Crystal & Case & Method & Remark & Shortest d(S–N) [Å] \\
\hline
gaseous S(NEt2)2⁻ & doublet, in loosely held pieces, anion of: bis(diethylamido)sulfur & ωB97X-D3(BJ) & the ion is at best metastable & 1.767 \\